DFT results

Task: estimate the DFT-LDA result for WMo₂Ta intermetallic (space group P4/mmm).
Answer: energy of formation -0.14 eV/atom

Q: What does MS2 give for SrMg₂Zn₂ intermetallic (space group I4/mmm) (remark: doubtful: it includes the strain energy of another functional's geometry)?
A: The energy of formation is -0.13 eV/atom.

Q: What does SOGGA give for Al₃PAsSb (space group Cm)?
A: The energy of formation is -0.23 eV/atom.

Task: estimate the HSE06+D3(BJ) result for AuTeH (space group P-1).
Answer: energy of formation 0.08 eV/atom

Q: What does MACE-MPA-0 (machine-learned potential) give for alpha-quartz SiO₂?
A: The energy of formation is -2.97 eV/atom.
As measured, it has a formation enthalpy of -910.86 kJ/mol (low quartz, 298.15 K, fluorine combustion calorimetry).

Q: What does optB88-vdW give for TaMoCuPt intermetallic (space group Pmmm)?
A: The energy of formation is -0.19 eV/atom.

Task: estimate the HSE06 hybrid DFT result for NbVMo₂ intermetallic (space group Fm3̄m).
Answer: energy of formation -0.10 eV/atom

Q: What does HSE06 hybrid DFT give for CdRu₂Al₃ intermetallic (space group P4/mmm)?
A: The energy of formation is -0.62 eV/atom.

Task: estimate the MS-B86bl result for Na₂ScSbTe₄ (space group P2/m).
Answer: energy of formation -0.87 eV/atom

Q: What does PET-OMat-S (machine-learned potential) give for La₂Rh intermetallic (space group P3̄m1)?
A: The energy of formation is -0.53 eV/atom.

Task: estimate the HSE06 hybrid DFT result for Sc2ZrIn (space group Pmmm) (remark: doubtful: it includes the strain energy of another functional's geometry).
Answer: energy of formation -0.21 eV/atom

Q: What does DFT (PBEsol) give for VWGe (space group P-62m)?
A: The energy of formation is -0.05 eV/atom.

Q: What does HSE06 hybrid DFT give for ordered Hf₀.₅Ti₀.₅Si₂ (space group C2/m)?
A: The energy of formation is -0.33 eV/atom.

Task: estimate the HSE06 hybrid DFT result for MoPtAl₂ intermetallic (space group P4/mmm) (remark: doubtful: it includes the strain energy of another functional's geometry).
Answer: energy of formation -0.64 eV/atom

Task: estimate the DFT (PBEsol) result for TiFe₃CoAu intermetallic (space group R3m) (remark: doubtful).
Answer: energy of formation -0.19 eV/atom

Task: estimate the DFT (PBEsol) result for PtAuCuZn (space group Pmmm).
Answer: energy of formation -0.30 eV/atom

Q: What does HSE06 hybrid DFT give for ordered Cd₀.₂₅Hg₀.₅Zn₀.₂₅S₀.₇₅Se₀.₂₅ (space group Pm)?
A: The energy of formation is -0.54 eV/atom.

Task: estimate the MACE-MPA-0 (machine-learned potential) result for ordered Ba₀.₅Sr₀.₂₅Ca₀.₂₅S (space group P2/m).
Answer: energy of formation -2.08 eV/atom

Q: What does TM give for Cu6Al2B (space group Fm-3m) (remark: doubtful: it includes the strain energy of another functional's geometry)?
A: The energy of formation is 0.05 eV/atom.

Q: What does LAK give for InGeTe (space group R3̄m) (remark: doubtful: it includes the strain energy of another functional's geometry)?
A: The energy of formation is -0.28 eV/atom.

Task: estimate the MACE-MPA-0 (machine-learned potential) result for ordered Hf₀.₅Ti₀.₅Nb₃ (space group Cmmm).
Answer: energy of formation 0.05 eV/atom

Q: What does r2SCAN meta-GGA give for HfSn₂S₃Se₃ (space group R3) (remark: doubtful: it includes the strain energy of another functional's geometry)?
A: The energy of formation is -0.81 eV/atom.

Q: What does r2SCAN+rVV10 give for ZrAuCu₄ intermetallic (space group F4̄3m)?
A: The energy of formation is -0.30 eV/atom.

Q: What does r2SCAN+D3(BJ)-ATM give for BiSbOSe₂ (space group Cmc2₁) (remark: doubtful: it includes the strain energy of another functional's geometry)?
A: The energy of formation is -0.59 eV/atom.